derived from diffusion Monte Carlo on cohesion (with LDA's fixed nodes) and from the RPA on formation and cohesion (on r²SCAN's orbitals) predicts that tetragonal Al2MgSiN4 (I-42m) has a RPA underbinding in the cohesive energy of 0.23 eV atom⁻¹.

derived from diffusion Monte Carlo on cohesion (with LDA's fixed nodes) and from the RPA on formation and cohesion (on r²SCAN's orbitals) gives Ca(PF6)2 (P-4m2) a RPA underbinding in the cohesive energy of 0.30 eV atom⁻¹.

derived from diffusion Monte Carlo on cohesion (with LDA's fixed nodes) and from the RPA on formation and cohesion (on r²SCAN's orbitals) predicts that rhombohedral NaN3 has a RPA underbinding in the cohesive energy of 0.06 eV atom⁻¹.

derived from diffusion Monte Carlo on cohesion (with LDA's fixed nodes) and from the RPA on formation and cohesion (on r²SCAN's orbitals) predicts that α-Al2O3 (R-3c) has a RPA underbinding in the cohesive energy of 0.27 eV atom⁻¹.

derived from diffusion Monte Carlo on cohesion (with LDA's fixed nodes) and from the RPA on formation and cohesion (on r²SCAN's orbitals) predicts that trigonal AlMgLiF6 (P321) has a RPA underbinding in the cohesive energy of 0.24 eV atom⁻¹.

derived from diffusion Monte Carlo on cohesion (with LDA's fixed nodes) and from the RPA on formation and cohesion (on r²SCAN's orbitals) gives c-BAs a RPA underbinding in the cohesive energy of 0.27 eV atom⁻¹.

derived from diffusion Monte Carlo on cohesion (with LDA's fixed nodes) and from the RPA on formation and cohesion (on r²SCAN's orbitals) predicts that Be2Si2AsP3 (C2) has a RPA underbinding in the cohesive energy of 0.10 eV atom⁻¹.

derived from diffusion Monte Carlo on cohesion (with LDA's fixed nodes) and from the RPA on formation and cohesion (on r²SCAN's orbitals) gives gamma-BeNa2F4 a RPA underbinding in the cohesive energy of 0.18 eV atom⁻¹.

derived from diffusion Monte Carlo on cohesion (with LDA's fixed nodes) and from the RPA on formation and cohesion (on r²SCAN's orbitals) predicts that tetragonal PH4Br (P4/nmm) has a RPA underbinding in the cohesive energy of 0.09 eV atom⁻¹.

derived from diffusion Monte Carlo on cohesion (with LDA's fixed nodes) and from the RPA on formation and cohesion (on r²SCAN's orbitals) gives monoclinic SrCaO4 (C2) a RPA underbinding in the cohesive energy of 0.17 eV atom⁻¹.

derived from diffusion Monte Carlo on cohesion (with LDA's fixed nodes) and from the RPA on formation and cohesion (on r²SCAN's orbitals) gives trigonal AlSiCN (P3m1) a RPA underbinding in the cohesive energy of 0.30 eV atom⁻¹.

derived from diffusion Monte Carlo on cohesion (with LDA's fixed nodes) and from the RPA on formation and cohesion (on r²SCAN's orbitals) predicts that tetragonal Ca2Sr2P2O (I4/mmm) has a RPA underbinding in the cohesive energy of 0.14 eV atom⁻¹.

derived from diffusion Monte Carlo on cohesion (with LDA's fixed nodes) and from the RPA on formation and cohesion (on r²SCAN's orbitals) gives orthorhombic Li2SiSe3 (Cmc21) a RPA underbinding in the cohesive energy of 0.23 eV atom⁻¹.

derived from diffusion Monte Carlo on cohesion (with LDA's fixed nodes) and from the RPA on formation and cohesion (on r²SCAN's orbitals) predicts that monoclinic SrBa5O6 (C2/m) has a RPA underbinding in the cohesive energy of 0.19 eV atom⁻¹.

derived from diffusion Monte Carlo on cohesion (with LDA's fixed nodes) and from the RPA on formation and cohesion (on r²SCAN's orbitals) gives orthorhombic LiSCN (Pnma) a RPA underbinding in the cohesive energy of 0.24 eV atom⁻¹.

derived from diffusion Monte Carlo on cohesion (with LDA's fixed nodes) and from the RPA on formation and cohesion (on r²SCAN's orbitals) gives brownmillerite Al2Ca2O5 a RPA underbinding in the cohesive energy of 0.29 eV atom⁻¹.

derived from diffusion Monte Carlo on cohesion (with LDA's fixed nodes) and from the RPA on formation and cohesion (on r²SCAN's orbitals) predicts that monoclinic CaS2C2N2 (C2/c) has a RPA underbinding in the cohesive energy of 0.27 eV atom⁻¹.

derived from diffusion Monte Carlo on cohesion (with LDA's fixed nodes) and from the RPA on formation and cohesion (on r²SCAN's orbitals) predicts that orthorhombic MgSeO4 (Pnma) has a RPA underbinding in the cohesive energy of 0.22 eV atom⁻¹.

derived from diffusion Monte Carlo on cohesion (with LDA's fixed nodes) and from the RPA on formation and cohesion (on r²SCAN's orbitals) predicts that tetragonal Al2CS (I-42d) has a RPA underbinding in the cohesive energy of 0.27 eV atom⁻¹.

derived from diffusion Monte Carlo on cohesion (with LDA's fixed nodes) and from the RPA on formation and cohesion (on r²SCAN's orbitals) gives monoclinic AlTeI (P21/c) a RPA underbinding in the cohesive energy of 0.21 eV atom⁻¹.

derived from diffusion Monte Carlo on cohesion (with LDA's fixed nodes) and from the RPA on formation and cohesion (on r²SCAN's orbitals) gives cubic Sr4NaB3N6 (Im-3m) a RPA underbinding in the cohesive energy of 0.23 eV atom⁻¹.

derived from diffusion Monte Carlo on cohesion (with LDA's fixed nodes) and from the RPA on formation and cohesion (on r²SCAN's orbitals) gives cubic perovskite SrSiO3 a RPA underbinding in the cohesive energy of 0.24 eV atom⁻¹.

derived from diffusion Monte Carlo on cohesion (with LDA's fixed nodes) and from the RPA on formation and cohesion (on r²SCAN's orbitals) predicts that trigonal Ba2MgC3O9 (P31c) has a RPA underbinding in the cohesive energy of 0.31 eV atom⁻¹.

derived from diffusion Monte Carlo on cohesion (with LDA's fixed nodes) and from the RPA on formation and cohesion (on r²SCAN's orbitals) predicts that hexagonal Be3N2 has a RPA underbinding in the cohesive energy of 0.14 eV atom⁻¹.